{"compound": "freestanding anatase (I41/amd) TiO2 (100) slab with 12 cation layers", "system": "zero adsorbate coverage", "method": "one-shot HSE06 on r²SCAN+rVV10 orbitals and geometries", "remark": "not checked against measurements; these methods wrongly put other TiO2 phases below rutile", "relative energy with respect to the bulk rutile phase (P42/mnm) [meV per cation]": 40.2, "relative energy of the corresponding bulk phase (bulk rutile, P42/mnm, taken as zero) [meV per cation]": -90.5}